1. GeO (No. 198): DFT (PBEsol) calculated E_gap 2.50 eV
2. Sn3SbO4F3 (R3): DFT-LDA (remark: doubtful: it includes the strain energy of another functional's geometry) E_f -1.90 eV per atom
3. YCo₂SiAs (No. 42): PBEsol+DMFT calculated E_gap 0.00 eV
4. VB (No. 141): r2SCAN meta-GGA electronic DOS in a window of about ±0.2 eV centered on the Fermi energy 0.320 states/eV per atom